DFT results

Q: What does rev-vdW-DF2 give for CHOH(ads) on Co(0001) (remark: some starts fell apart, so it may be short-lived)?
A: The smallest bond length between C of the adsorbate and Co of the surface is 1.95 angstrom, the smallest bond length between H of the adsorbate and Co of the surface is 1.63 angstrom, the adsorbate C–H bond length is 1.23 angstrom, the adsorbate C–O bond length is 1.37 angstrom and the adsorbate O–H bond length is 0.98 angstrom.